DFT results

formula; space group; functional; superconducting temperature by anisotropic Eliashberg theory [K]; observed
zirconium monoboride (ZrB); R-3m; anisotropic Eliashberg theory in PBEsol; 0.0; ZrB (cubic, Fm-3m): superconducting temperature = 3.4 K (extra diffraction lines present)